* Ba4Sm2Cu5TaO14(101) slab (P4/mbm, #127): DFT-r2SCAN vacuum work function 4.23 eV
* Na2SnSe3 (Cmc2_1, #36): r2SCAN+rVV10 crystallographic density Dx 3.65 g cm⁻³, E_compound − E_competing phases 57 meV per atom, cohesive energy per atom 3.20 eV atom⁻¹ [lab value: Na2SnSe3 (monoclinic): density 3.92 g/cm³ (experimental density)]
* AlMo3Si2ON8H3 (P3m1, #156): r2SCAN+D4 incompressibility 114 GPa
* LiSrSb (Pnma, #62): an optimally tuned hybrid (PBE-based) tuned fraction of short-range exact exchange 32.1 %, position variance ⟨r²⟩ − ⟨r⟩² of the tuning Wannier function 4.22 Å²
* B2TeF6 (P21): r2SCAN+rVV10 mean atomic volume 17.0 Å3/atom
* ZrN2 (I4/mcm, #140): DFT-r2SCAN mean atomic volume 10.0 Å3/atom
* BaSr3In2O6Cl2 (Cmm2, #35): r2SCAN+rVV10 enthalpy of formation -2.65 eV atom⁻¹
* Pb5Ru8O26 (R-3m, #166): DFT-r2SCAN enthalpy of formation -1.15 eV atom⁻¹